Simulation summary

compound & symmetry & system & theory & result \\
\hline
ZrCo3B2 & P6/mmm, no. 191 & (10-11)-oriented surface, terminated by a half-occupied layer of Co over B & DFT-r2SCAN & outward displacement of the outermost Co atoms relative to the slab centre -0.35 angstrom \\
Co8Pt3 & C2/m, no. 12 & (010)-oriented surface, terminated by Co8Pt3 over Co8Pt3 & DFT-r2SCAN & outward displacement of the outermost Co atoms relative to the slab centre -0.07 angstrom; outward displacement of the outermost Pt atoms relative to the slab centre 0.02 angstrom \\
Y4C7 & P21/c, no. 14 & (010)-oriented surface, terminated by Y over Y and C & DFT-r2SCAN & outward displacement of the outermost Y atoms relative to the slab centre -0.18 angstrom \\
zircon-type lutetium orthovanadate & I41/amd, no. 141 & (101)-oriented surface, terminated by Lu over 2 O & DFT-r2SCAN & outward displacement of the outermost Lu atoms relative to the slab centre -0.38 angstrom \\
MgHfZn4 & P6/mmm, no. 191 & (10-12)-oriented surface, terminated by Zn over Zn and MgHf & DFT-r2SCAN & outward displacement of the outermost Zn atoms relative to the slab centre -0.29 angstrom \\
NaTl-type LiZn & Fd-3m, no. 227 & (111)-oriented surface, terminated by Li over Zn & DFT-r2SCAN & outward displacement of the outermost Li atoms relative to the slab centre 0.09 angstrom \\
Rh2FeSn & I4/mmm & (101) surface, ending in half a plane of Fe over Rh & DFT-r2SCAN & outward displacement of the outermost Fe atoms relative to the slab centre -0.25 angstrom \\
HoTi2Ga4 & I4/mmm, no. 139 & (101)-oriented surface, terminated by 2 Ga over Ti & DFT-r2SCAN & outward displacement of the outermost Ga atoms relative to the slab centre -0.10 angstrom \\
TmNiGe & Pnma, no. 62 & (101)-oriented surface, terminated by Tm2NiGe over NiGe & DFT-r2SCAN & outward displacement of the outermost Ni atoms relative to the slab centre -0.47 angstrom; outward displacement of the outermost Tm atoms relative to the slab centre -0.06 angstrom; outward displacement of the outermost Ge atoms relative to the slab centre -0.08 angstrom \\
Y2CdGe2 & P4/mbm, no. 127 & (110)-oriented surface, terminated by a half-occupied layer of Cd over Y & DFT-r2SCAN & outward displacement of the outermost Cd atoms relative to the slab centre -0.05 angstrom \\
Hf4TaC5 & R-3m & (0001) surface, ending in half a plane of Ta over C & DFT-r2SCAN & outward displacement of the outermost Ta atoms relative to the slab centre -0.30 angstrom \\
chalcopyrite BeGeN2 & - & (101)-oriented surface, terminated by a half-occupied layer of N over Be & DFT-r2SCAN & outward displacement of the outermost N atoms relative to the slab centre -0.04 angstrom \\
La3AuSiS7 & P63, no. 173 & (10-10)-oriented surface, terminated by a half-occupied layer of Au over S & DFT-r2SCAN & outward displacement of the outermost Au atoms relative to the slab centre -0.35 angstrom \\
Zr6NiGa2 & P-62m, no. 189 & (10-10)-oriented surface, terminated by Zr over Ga & DFT-r2SCAN & outward displacement of the outermost Zr atoms relative to the slab centre -0.13 angstrom \\
Ba5Nb2O10 & Cmc21, no. 36 & (010)-oriented surface, terminated by a half-occupied layer of Ba over a half-occupied layer of Ba and O & DFT-r2SCAN & outward displacement of the outermost Ba atoms relative to the slab centre -0.19 angstrom \\
Mg2OS & Pmmn, no. 59 & (001)-oriented surface, terminated by MgS over O & DFT-r2SCAN & outward displacement of the outermost S atoms relative to the slab centre 0.11 angstrom; outward displacement of the outermost Mg atoms relative to the slab centre -0.05 angstrom \\
NaFeMo2O8 (sodium iron double molybdate) & C2/c, no. 15 & (10-2)-oriented surface, terminated by O over O & r2SCAN+U & outward displacement of the outermost O atoms relative to the slab centre -0.28 angstrom \\
TbRuB2 & Pnma, no. 62 & (101)-oriented surface, terminated by Tb2Ru over 2 B & DFT-r2SCAN & outward displacement of the outermost Tb atoms relative to the slab centre 0.03 angstrom; outward displacement of the outermost Ru atoms relative to the slab centre -0.29 angstrom \\
YAl3C3 & P63/mmc & (0001) surface, ending in half a plane of Y over C & DFT-r2SCAN & outward displacement of the outermost Y atoms relative to the slab centre -0.38 angstrom \\
farringtonite-type MgCo2(PO4)2 & - & (011)-oriented surface, terminated by O over Co, O, P and O & r2SCAN+U & outward displacement of the outermost O atoms relative to the slab centre -0.14 angstrom \\
Sc5Se6 & C2/m, no. 12 & (10-1)-oriented surface, terminated by Sc5Se6 over Sc5Se6 & DFT-r2SCAN & outward displacement of the outermost Sc atoms relative to the slab centre -0.22 angstrom \\
ZrCoBi & F-43m & (100) surface, ending in half a plane of Co over ZrBi & DFT-r2SCAN & outward displacement of the outermost Co atoms relative to the slab centre -0.39 angstrom \\
YFeSi2 & P21/m, no. 11 & (10-1)-oriented surface, terminated by Y over Fe & DFT-r2SCAN & outward displacement of the outermost Y atoms relative to the slab centre -0.26 angstrom \\
UPdGe & Pnma, no. 62 & (101)-oriented surface, terminated by U2PdGe over PdGe & DFT-r2SCAN & outward displacement of the outermost U atoms relative to the slab centre -0.05 angstrom; outward displacement of the outermost Pd atoms relative to the slab centre -0.32 angstrom; outward displacement of the outermost Ge atoms relative to the slab centre -0.07 angstrom \\